crystal & space group & system & theory & result \\
\hline
orthorhombic LaHgO$_2$F & Pnma, #62 & - & r²SCAN & formation enthalpy -2.55 eV/atom \\
rhombohedral SnAsI & R3m, #160 & - & a calculation of effective masses (r²SCAN on HSE06+D3's structure, without spin-orbit coupling) & avg. m$_h$* 0.62 m_e; electron density-of-states effective mass 0.56 m_e; electron effective mass in the lightest direction 0.20 m_e; effective electron mass m$_n$* in the direction of largest mass 0.31 m_e; vertical energy gap from the conduction band edge to the next band up 1.39 eV; hole DOS mass 1.77 m_e \\
cubic LiPtAl$_2$ & Fm-3m, #225 & - & r²SCAN, for the best-conducting or the mean polarisation & lowest plasmon excitation energy (polarization-averaged or polarized along the best-conducting direction) 2.28 eV \\
orthorhombic BaPtS$_2$ & Cmcm, #63 & temperature: 300 & Boltzmann equation in PET-MAD (on a structure that the potential relaxed and DFT didn't) & phonon mean-free-path at a normalised accumulated thermal conductivity of 0.5 at 300 K (Peierls–Boltzmann equation, ML interatomic potential) 7.3 nm \\
rhombohedral Ba$_2$Cu$_2$Se & R-3m, #166 & - & isotropic Eliashberg theory in PBEsol & superconducting critical temperature T$_c$ from the isotropic Eliashberg equations 0.0 K \\
tetragonal ordered PdHg$_{0.5}$Zn$_{0.5}$ & I4/mmm, #139 & - & GGA-PBEsol & formation enthalpy -0.37 eV/atom \\
monoclinic Li$_2$MgMnO$_4$ & C2/m, #12 & - & r²SCAN+U & net spin moment 0.00 μB/atom \\
cubic LiNi$_2$Si & Fm-3m, #225 & - & r²SCAN & mean atomic volume 10.3 Å³ per atom \\
orthorhombic PdPtI$_8$ & Pmmm, #47 & - & rev-vdW-DF2 & formation enthalpy -0.10 eV/atom \\
monoclinic CsNbMoO$_6$ & Cc, #9 & non-spin-polarized & r²SCAN & formation enthalpy -2.53 eV/atom \\
tetragonal CaCu$_2$Ge$_2$ & I4/mmm, #139 & - & GGA-PBEsol & phonon-limited electrical resistivity at 300 K in the lowest-resistivity direction 6.97 uOhm cm; ratio of the largest to the smallest principal resistivity 1.77; phonon contribution to the electrical resistivity at 77 K (Ziman formula) 1.65 uOhm cm; temperature coefficient of the phonon-limited resistivity at 300 K 0.36 % per K; Drude relaxation time at 300 K 13.8 fs; Drude plasma frequency ω$_p$ from PBEsol 6.02 eV \\
orthorhombic Pb$_4$OSe$_3$ & Pmmn, #59 & - & r²SCAN & formation enthalpy -0.77 eV/atom \\
monoclinic NbSe$_2$Cl$_2$ & C2/m, #12 & - & HSE & calculated lowest direct bandgap 1.67 eV \\
orthorhombic Y$_3$Os & Pnma, #62 & - & a learned potential, at 300 K with vibrations, on a structure that the potential relaxed and DFT didn't & MLIP atomic volume at 300 K with phonon contributions 26.63 Å³ per atom \\
KPt2Se3 & R-3m & - & r²SCAN+rVV10 & mass density 7.41 g/cm³; energy above the lowest-energy combination of other phases -35 meV atom⁻¹; cohesion energy 4.26 eV/atom \\
tetragonal CsNi$_2$Te$_2$ & I4/mmm, #139 & - & r²SCAN+rVV10 & mean atomic volume 25.9 Å³ per atom \\
RbCa2RhH8 & P-3m1 & - & r²SCAN & mean atomic volume 16.0 Å³ per atom \\
PtSbP & P213 & - & HSE06+D3 & calculated lowest direct bandgap 1.29 eV; mass density 10.68 g/cm³; energy above the lowest-energy combination of other phases 78 meV atom⁻¹ \\
Na5Li3Nb8O24 & R3 & - & r²SCAN & minimum principal converse piezoelectric coefficient d with the field along the polar axis -0.1 pC/N; maximum thickness-shear electromechanical coupling coefficient k² 65.4 %; largest thin-film transverse piezoelectric coefficient e31,f 5.98 C/m²; (e$_{31}$,f²/ε)_max 58.3 GPa \\
orthorhombic IrBeSi & Pnma, #62 & - & r²SCAN & mass density 10.60 g/cm³; energy above the lowest-energy combination of other phases 34 meV atom⁻¹; cohesion energy 5.78 eV/atom; electronic density of states at the Fermi level N(E$_F$) 0.16 per eV per atom \\
Hg3Ta2O2F8 & P-1 & - & r²SCAN+rVV10 & calculated Kane energy E$_P$ of the lowest direct interband transition 3.93 eV \\
orthorhombic ordered Mg$_{0.125}$Hg$_{0.625}$Zn$_{0.25}$ & Amm2, #38 & - & r²SCAN & mean atomic volume 21.8 Å³ per atom \\
tetragonal Sr$_2$HfTiN$_4$ & P4mm, #99 & - & r²SCAN & mass density 6.11 g/cm³; cohesion energy 5.83 eV/atom \\
Cs$_2$AgSbBr$_6$ double perovskite & Fm-3m, #225 & - & r²SCAN+rVV10 & net spin moment 0.00 μB/atom \\